We ran DFT-r2SCAN on BaLaN3Si (space group #64) and found that its crystal density is 6.02 g/cm^3, its formation energy with respect to competing phases is 85 meV atom⁻¹ and its cohesive energy is 5.51 eV atom⁻¹.